First-principles data

We ran PBEsol on CuAu-ordered AlGaN2 and found that its mixing energy relative to GaN and AlN in the F-43m structure is 1.476 meV per atom.

When Al3GaN4 (P-43m) is calculated with PBE, the mixing energy relative to GaN and AlN in the F-43m structure is 1.281 meV per atom.